| Crystal | Space group | Case | Method | Remark | Result |
|---|---|---|---|---|---|
| Ti4C2SnPb | P2/m | - | SCAN | doubtful: it includes the strain energy of another functional's geometry | heat of formation -0.75 eV atom⁻¹ |
| orthorhombic MnFe2Co3Ni4 | Pmm2 | - | LDA | doubtful: it includes the strain energy of another functional's geometry | heat of formation 0.01 eV atom⁻¹ |
| rhombohedral CsInBr3 | R-3 | aluminum on the indium site (site 1 of 2), 1 in 6 | MACE-MPA-0 (machine-learned potential) | - | substitutional energy -0.83 eV |
| NiWO4 | P2/c | (110) surface, 10.6 Å film | PBEsol | not the ground state | valence band maximum below the vacuum level 7.15 eV |
| (110)-oriented orthorhombic Y3Au2Zn3 surface | Cmcm | 8.1 Å film | HSE06 | - | computed electronic band gap 0.00 eV |
| (10-10)-oriented hexagonal Sc3Ru3Ge2Si surface | P-62m | 17.9 Å film | r2SCAN+SOC | - | vacuum work function 4.02 eV |
| Sr2RuGa3 | P63/mmc | (10-10) surface, 14.9 Å film | HSE06 | - | density of states N(E) averaged over approximately E_F ± 0.2 eV 0.428 states/eV per atom |
| orthorhombic CoNiSi4 | Pmmn | aluminum on the cobalt site, 1 in 4 | PBEsol | - | substitutional energy 3.96 eV |
| In3Al2P4As | C2 | (100) surface, 4.5 Å film | HSE06 | - | computed electronic band gap 1.45 eV |
| (100)-oriented orthorhombic WVO4 surface | Pmn21 | 5.6 Å film | r2SCAN+rVV10 | doubtful: it includes the strain energy of another functional's geometry | surface energy per unit area 1.50 J/m2 |
| (10-10)-oriented rhombohedral BaAu6Ge surface | R-3m | 9.8 Å film | HSE06 | - | density of states N(E) averaged over approximately E_F ± 0.2 eV 0.229 states/eV per atom |
| hexagonal ruthenium monoboride (RuB) | P-6m2 | vanadium on the ruthenium site, 1 in 18 | HISS | - | density of states N(E) averaged over approximately E_F ± 0.4 eV 0.206 states/eV per atom |